Simulation summary

compound, space group, theory, formation energy [eV per atom]
Rb2MgZn2Si2H10, P-1, r2SCANh, -0.17
Cs2MgGeTe2Se2, P-421m, HSE06+D3, -0.98
LiGdHg7Zn7Se8S8, Cm, r2SCAN+rVV10, -0.67
SrLa2Rh4As4, Pmmm, r2SCAN, -1.10
Ti2Pt3AlGe3, P3m1, r2SCAN, -0.85
Y5In4, Pnma, r2SCAN, -0.60
Pb2TeO5, C2/c, r2SCAN+rVV10, -1.31
magnesium boron nitride, P4/mmm, r2SCAN, -1.00
Sc6B8NCl, R3m, r2SCAN, -1.13
Ca8Au3Si12, P2, r2SCAN, -0.57
Na2BiSbO6, P21/c, r2SCAN, -1.49
Y5TaWO12, C2, r2SCAN, -3.51
Ti2Tl2C, P-3m1, r2SCAN+rVV10, -0.43
Na2CaPd2, Immm, r2SCAN, -0.28
Ca3Y2GeS4, C2/m, r2SCAN, -2.12
Hf2In2C, P63/mmc, r2SCAN, -0.62